Calculated properties

Formula & System & Method & Remark & H trapping energy relative to the H interstitial 7.0 Å into 4H-SiC (positive = bound), E$_{F}$ = E$_{V}$ of 4H-SiC [eV] & Energy to release H into an interstitial site 7.0 Å into 4H-SiC, Fermi level mid-gap in 4H-SiC [eV] \\
\hline
C-site B complexed with H in the vicinity of the interface between SiO$_{2}$ and basal-plane 4H-SiC & 6.4 Å into the 4H-SiC from interface 1, the Si face, (0001), of 4H-SiC against SiO2 & DFT-HSE06 & one site in one model; not checked against measurements & 0.98 & 1.62 \\